Calculated properties

| Formula | Symmetry | System | Method | Remark | Result |
|---|---|---|---|---|---|
| Cu3SbSe4 | P-43m | Bi(Se) center, site fraction 1/16 | HISS | - | DOS within ~0.4 eV of EF 0.221 states/eV per atom |
| KLi2AsBr6 | R-3 | (11-20)-oriented surface, 10.0 Å thick film | PBEsol+D3 | doubtful: it includes the strain energy of another functional's geometry | γ_surf 0.32 J/m² |
| Li2LaBiSe4 | P2/m | Cl(Se) center (next to 2 Bi, 1 La and 3 Li), site fraction 1/16 | DFT-HSE06 | doubtful | ΔE_sub 0.04 eV |
| CaIr4Si2 | P42/mnm | V(Ir)[0] center, 28-atom supercell, referenced to the pure elements | DFT-HSE06 | doubtful: it includes the strain energy of another functional's geometry | formation enthalpy 2.34 eV |
| Ni3Sn2Sb | Cmcm | (100) surface, 5.9 Å film | DFT-PBEsol | - | γ_surf 1.37 J/m² |
| SnTe2 (tin ditelluride) | R-3m | sheet, 2 ML | rev-vdW-DF2 | - | WF 5.21 eV |
| SnSi2Ge3 | C2221 | - | PET-OMat-S (machine-learned potential) | - | bulk modulus K 61 GPa |
| Hf2ZrC3 | P-3m1 | V(Zr)[0] center, cell size N_atoms = 36 | DFT-HSE06 | - | DOS within ~0.4 eV of EF 0.240 states/eV per atom |